Computed values

Formula & Case & Theory & Remark & Segregation energy relative to a substitutional site in bulk Mo (negative = favorable segregation) [eV] \\
\hline
Ar at the symmetric Σ17 [001] tilt grain boundary with (530) boundary plane in bcc Mo & lowest-energy interstitial site, one solute atom per 0.87 nm² & r2SCAN & this method missed its lab check & -0.97 \\